First-principles data

Compound	Symmetry	System	Method	Remark	Isotropic component of the aluminum-27 hyperfine interaction [MHz]	²⁷Al anisotropic hyperfine constant b (A∥ = a + 2b) [MHz]
α-Al2O3	R-3c	Sb on Al's site, charge +1, spin 1/2, about C3 symmetry, nucleus: Al with 6 O at 1.81 to 1.98 Å, 2.93 Å from the atom with the most spin, mean of 3 alike	PBEsol on HSE06 geometries	this charge is never the stable one; the isotropic part lacks core polarization	-3.48	0.35
aluminum nitride	-	C_{N}–Vac_{Al}, charge -1, spin 1/2, about Cs symmetry, nucleus: Al with 3 N at 1.87 to 1.92 Å and 1 C at 1.94 Å, 3.12 Å from the atom with the most spin	PBEsol on HSE06 geometries	this charge is never the stable one; the isotropic part lacks core polarization	5.76	-0.66